According to DD-r2SCAN, a substitutional magnesium impurity at the aluminum site next to an aluminum vacancy defect in alpha-alumina (lowest-energy configuration for each charge state) (remark: the pair may not be bound; the supercell may bias an open shell's anisotropy; not checked against measurements) has a strain derivative of the defect formation energy, dE_f/dε, for biaxial tension in the (001) plane, q = -3, E_F at the VBM of -466 meV/%, a minimum ∂E_form/∂ε over orientations, uniaxial tension along [100] with lateral relaxation, charge state -3, Fermi level at E_v of -177 meV/% and a strain coefficient of the formation energy (tension positive) for uniaxial loading along [100] with free lateral relaxation, most positive over orientations, charge -3, Fermi level at E_V of -146 meV/%.
According to HSE06 hybrid DFT, a substitutional tantalum impurity at the hafnium site next to an interstitial hydrogen atom in polar orthorhombic hafnium oxide (space group Pca21) (lowest-energy configuration for each charge state) (remark: the supercell may bias an open shell's anisotropy; not checked against measurements) has a strain derivative of the defect formation energy, dE_f/dε, for biaxial tension in the (001) plane, q = -1, E_F at the VBM of 46 meV/% and a slope of defect formation energy vs. tensile strain, uniaxial stress along [100], charge -1, Fermi level at the valence band edge of 39 meV/%.